Calculated properties

Compound; Symmetry; Case; Functional; Remark; Computed band gap [eV]; lab value
tetragonal YGa2Sb (yttrium gallium antimonide); P4/mmm, No. 123; -; DFT-HSE06; -; 0.0; -
cubic scandium aluminate (ScAlO3); Pm-3m, No. 221; -; DFT-HSE06; -; 2.8; -
trigonal silver gallium sulfide (AgGaS2); P3m1, No. 156; -; DD-RSH-CAM; -; 2.1; AgGaS2 (chalcopyrite, I-42d): band gap 2.75 eV
orthorhombic intermetallic Nb4PdIn; Cmmm, No. 65; -; vdW-DF-cx; -; 0.0; -
rhombohedral ordered CuIn0.5Ga0.5O2; R-3m, No. 166; 2 + 2 superlattice; DFT-HSE06; -; 1.9; -
L12 CrPt3; Pm-3m, No. 221; -; PBEsol+DMFT; -; 0.0; -
Y2TaNbO8; P2/c; 2 + 2 superlattice; DFT-PBEsol; doubtful: the cell's symmetry or starting geometry may have kept it from a lower structure; 3.8; -
trigonal indium oxide (In2O3); P-3m1, No. 164; -; DSH; -; 2.7; In2O3 (cubic, Ia-3): band gap 2.8 eV (direct)